We ran r2SCAN+rVV10 with HSE06 band edges on the 2D heterostructure MoTeS/phosphorene (remark: this method failed a lab check: barrier for holes) and found that its Ev(bottom layer) - Ev(top layer) is 0.806 eV.
We ran HSE06+SOC on InP0.875As0.125/InP on a (001) GaAs0.5Sb0.5 substrate and found that its Ec(second layer) - Ec(first layer) is 0.056 eV, its Ev(first layer) - Ev(second layer) is 0.096 eV, its calculated Eg(first layer) is 1.235 eV and its calculated Eg(second layer) is 1.387 eV.
We ran r2SCAN+rVV10 with HSE06 band edges on a TaB(010) [Cmcm]/KAlF4(001) [P4/mbm] Schottky contact (remark: this method failed a lab check: a barrier's change between two metals on one substrate) and found that its Ec − EF at the interface is 6.11 eV and its EF − Ev at the interface is 3.59 eV.
When Fm-3m Au(110) on C2/c LiTa3O8(110) is calculated with r2SCAN+rVV10, the shortest interatomic distance across the interface is 2.37 Å and the dipole-induced potential shift at the interface is 1.21 eV.
We ran r2SCAN with HSE06 band edges on the HfSi2/Si(111) contact, with interfacial W (remark: this method failed its lab check) and found that its Ec − EF at the interface is 0.46 eV and its EF − Ev at the interface is 0.66 eV.
We ran r2SCAN with HSE06 band edges on the CoSi2/Si(100) contact, with interfacial As (remark: this method failed its lab check) and found that its Ec − EF at the interface is 0.42 eV and its EF − Ev at the interface is 0.70 eV.
When F-43m CdSe(100) on I4/mmm PbF4(001) is calculated with r2SCAN+rVV10, the work of separation is 1.68 J m-2, the shortest interatomic distance across the interface is 2.25 Å and the dipole-induced potential shift at the interface is -1.93 eV.
When F-43m GaP(110) on F-43m BeTe(110) is calculated with r2SCAN+rVV10, the Ev(film) - Ev(substrate) is -0.35 eV.
We ran r2SCAN with HSE06 band edges on the V3Si/AlGaN2(000-1) contact (remark: this method failed its lab check) and found that its Ec − EF at the interface is 1.68 eV and its EF − Ev at the interface is 2.50 eV.
We ran r2SCAN+rVV10 with HSE06 band edges on CoO(100) [Fm-3m] grown on AlInAs2(001) [P-4m2] [zincblende (100)] and found that its Ev(film) - Ev(substrate) is -0.86 eV and its Ec(film) - Ec(substrate) is 1.36 eV.
We ran r2SCAN on H in an interstitial site at the interface of a CoSi2(001) film with a Si0.5Ge0.5(001) substrate (1.62×10¹⁴/cm²) (remark: a nearly equal site gives another shift; the contact is strongly strained; an idealized interface; this method failed its lab check) and found that its energy to transfer the dopant from the Si0.5Ge0.5 interior to the interface is -1.12 eV, its energy to transfer the dopant from the CoSi2 interior to the interface is 0.04 eV and its partitioning energy (bulk CoSi2 minus bulk Si0.5Ge0.5) is -1.16 eV.
When I4/mmm Pt2Si(101) on P21/m V2O5(001) is calculated with r2SCAN+rVV10, the shortest interatomic distance across the interface is 1.67 Å and the dipole-induced potential shift at the interface is -2.07 eV.
We ran r2SCAN+rVV10 on rhombohedral trifluoride-type AlF3(11−20) with a CoAl(110) overlayer and found that its interface distance d_int is 2.05 Å.
When monolayer SnS2 contacted by Sb(01-12) is calculated with r2SCAN+rVV10 with HSE06 band edges (remark: this method failed a lab check: a barrier's change between two contacts, against spectra), the Ec − EF at the interface is 0.227 eV and the EF − Ev at the interface is 2.236 eV.
When a-Si0.6Al0.4O1.8 in contact with Si is calculated with r2SCAN (remark: a learned potential made the glass; this method failed its lab check), the density ρ of the insulating film is 2.327 g/cm^3 and the optical permittivity of the dielectric is 2.228.
When Fm-3m NbN(100) on F-43m TiPtSn(100) is calculated with r2SCAN+rVV10 with HSE06 band edges (remark: this method failed a lab check: a barrier's change between two metals on one substrate), the Ec − EF at the interface is 0.64 eV and the EF − Ev at the interface is 0.57 eV.
When the TiNi/6H-SiC(0001) contact is calculated with r2SCAN, the γ_int is 1.11 J m-2.
When Ga0.0625Al0.9375N/Ga0.625Al0.375N on a (0001) GaN substrate is calculated with HSE06+SOC (remark: this method failed a lab check: barrier for holes), the Ev(first layer) - Ev(second layer) is -0.241 eV.
When Cmcm V2B3(010) on P4/ncc Sr3SiO5(101) is calculated with r2SCAN+rVV10, the shortest interatomic distance across the interface is 1.78 Å and the dipole-induced potential shift at the interface is 2.16 eV.
We ran HSE06+SOC on InAs/InAs0.3125P0.6875 on GaSb(001) and found that its Ec(second layer) - Ec(first layer) is 0.320 eV, its Ev(first layer) - Ev(second layer) is 0.143 eV, its calculated Eg(first layer) is 0.263 eV and its calculated Eg(second layer) is 0.725 eV.
We ran r2SCAN on the Ca5Au2/Si(110) contact and found that its γ_int is 0.25 J m-2.
We ran r2SCAN+rVV10 on the Gd2BiO2(001) [I4/mmm]/ZrSe3(001) [P21/m] interface (remark: this method failed a lab check: work of separation) and found that its work of separation is 2.47 J m-2.
When the ZrB2/O-terminated diamond(110) contact is calculated with r2SCAN, the γ_int is -1.44 J m-2.
We ran r2SCAN+rVV10 on Fm-3m VH2(111) on Fd-3m MgCu2(111) and found that its work of separation is 2.41 J m-2, its shortest interatomic distance across the interface is 1.71 Å and its work function of the film minus that of the substrate is 0.07 eV.
We ran r2SCAN+rVV10 with HSE06 band edges on ZrO2(111) [Fm-3m] grown on CaSnO3(01-12) [R-3] and found that its Ev(film) - Ev(substrate) is -0.18 eV and its Ec(film) - Ec(substrate) is 0.02 eV.
When monolayer h-BN on Mo(111) is calculated with r2SCAN+rVV10, the Wad (unrelaxed) is 0.427 J m-2, the vertical distance between the monolayer and the surface is 3.06 Å, the work function Φ of the contact is 4.106 eV and the vacuum-level shift ΔE_vac upon sheet adsorption is -1.057 eV.
When a MoO2(101) [P42/mnm]/InGaN2(010) [Pmc21] [wurtzite (10-10)] Schottky contact is calculated with r2SCAN+rVV10 with HSE06 band edges (remark: this method failed a lab check: a barrier's change between two metals on one substrate), the Ec − EF at the interface is -0.12 eV and the EF − Ev at the interface is 1.71 eV.
We ran HSE06+SOC on Ge/Al0.1875Ga0.8125P0.5Sb0.5 on a (110) Ge substrate and found that its Ev(first layer) - Ev(second layer) is 0.318 eV, its calculated Eg(first layer) is 0.716 eV and its calculated Eg(second layer) is 1.050 eV.
When the BN(0001) [P63/mmc]/PbS(100) [Fm-3m] interface is calculated with r2SCAN+rVV10, the work of separation is 0.37 J m-2, the shortest interatomic distance across the interface is 3.45 Å and the dipole-induced potential shift at the interface is -0.25 eV.
When Ga0.8125Al0.1875N/Ga0.9375In0.0625N on a (0001) GaN substrate is calculated with HSE06+SOC (remark: this method failed a lab check: barrier for holes), the Ev(first layer) - Ev(second layer) is -0.224 eV.
We ran r2SCAN+rVV10 with HSE06 band edges on Mo(110) on BaO-ended BaTiO3(001) (cubic perovskite structure) (remark: the interface didn't stay intact) and found that its Ec − EF at the interface is 0.65 eV.
When the 2D heterostructure PtTeS/WSe2 is calculated with HSE06 with r2SCAN's spin-orbit shift (remark: unreliable, as it has next to no gap), the calculated Eg(bottom layer) is 1.720 eV and the calculated Eg(top layer) is 1.230 eV.